DFT results

| compound | symmetry | case | method | result |
|---|---|---|---|---|
| YAg2In | - | (110) slab, about 10 Å thick, with Cd for the outermost Ag | PBEsol | density of states within about 0.2 eV of the Fermi level 0.429 states/eV per atom |
| Hf4NiSn(101) surface | #124 | 8.4 Å film | r2SCAN+rVV10 | density of states within about 0.2 eV of the Fermi level 1.042 states/eV per atom |
| CoZnSn | - | (100) slab, about 10 Å thick (on the ordered crystal's own axes), with Fe for the outermost Co | PBEsol | density of states within about 0.2 eV of the Fermi level 0.811 states/eV per atom; spin polarisation near the Fermi level -25.39 %; largest spin moment on one atom 2.131 μB |
| half-Heusler HoAuPb | - | - | r2SCAN | density of states within about 0.2 eV of the Fermi level 2.587 states/eV per atom; mean Fermi velocity 0.841 10⁵ m/s; spin polarisation near the Fermi level -87.00 %; largest spin moment on one atom 3.583 μB |
| VIr2Al8(001) surface | #71 | 11.1 Å film | HSE06 | density of states within about 0.2 eV of the Fermi level 0.320 states/eV per atom |
| HfPd2Ag(110) surface | #123 | 4.8 Å film | N12 | density of states within about 0.2 eV of the Fermi level 0.458 states/eV per atom |
| AuBi | Fddd | (001) surface, 11.6 Å film | HSE06 | density of states within about 0.2 eV of the Fermi level 0.410 states/eV per atom |
| ScRhCu2(100) surface | #139 | 5.5 Å film | r2SCAN | density of states within about 0.2 eV of the Fermi level 0.666 states/eV per atom |
| Ti6O(100) surface | #65 | 8.8 Å film | BEEF-vdW | density of states within about 0.2 eV of the Fermi level 1.358 states/eV per atom |
| Mg2Ir3Zn3(010) surface | #38 | 11.8 Å film | r2SCAN | density of states within about 0.2 eV of the Fermi level 0.459 states/eV per atom |
| RhPdAs | - | (10-10) slab, about 11 Å thick (on the ordered crystal's own axes), with Ni for the outermost Pd | r2SCAN | density of states within about 0.2 eV of the Fermi level 0.385 states/eV per atom |
| Ag5Cu3(11-20) surface | #160 | 7.0 Å film | EV93 | density of states within about 0.2 eV of the Fermi level 0.263 states/eV per atom |